crystal & functional & calculated lower sheet's gap [eV] & calculated upper sheet's gap [eV] \\
\hline
monolayer MgBr$_{2}$ stacked on monolayer phosphorene & HSE06 with r²SCAN's spin-orbit shift & 1.55 & 5.90 \\